First-principles data

Compound	System	Method	Remark	Nuclear quadrupole coupling constant C_Q of ¹⁷O [MHz]	EFG tensor asymmetry
amorphous phase of InGaZnO4 (3 K/ps quench)	O atom (bonded to 1 In, 1 Ga and 1 Zn; 3.23 Å from the defect) at interstitial H (charge -1; as H on metal; nearest metals Ga at 1.7 Å, Zn at 1.9 Å, Ga at 2.4 Å, Ga at 2.6 Å and Ga at 3.2 Å)	r²SCAN	such values missed their lab check; a learned potential made the glass; usually not the lowest form at this charge	5.63	0.55